{"compound": "tetragonal (P42/nmc) Hf0.5Zr0.5O2 with Ce on 6.25% of the cation sites", "system": "clamped to the polar phase's (111) plane at 0% biaxial strain, in its own lowest orientation, one quasi-random Hf15Zr15Ce2O64 cell", "method": "r2SCAN+rVV10", "effective coordination number of Ce": 7.5, "mean bond length of Ce [Å]": 2.292, "effective coordination number of Hf": 6.5, "mean bond length of Hf [Å]": 2.140, "effective coordination number of Zr": 6.7, "mean bond length of Zr [Å]": 2.157}